Simulation summary

Compound & System & Theory & Remark & Shortest distance from the molecule's S to the surface's H [Å] & net Bader charge of the adsorbed molecule [e] \\
\hline
amorphous SiO2 with 4.1 OH per nm² & diethyl sulfide adsorbed, 1.45 nm² cell & r²SCAN+rVV10 & one patch of a glass that a learned potential made; the slab has a lower form & 2.28 & 0.10 \\